How well do first-principles methods describe fluorite-type EuCl2?

### Lattice constant a
| source | value | notes |
|---|---|---|
| expt. | 6.969 Å | CaF2 type, metastable precipitates in NaCl crystal, X-ray diffraction |
| expt. | 7.15 Å | cubic high-temperature |
| PBEsol | 6.822 Å | calculated |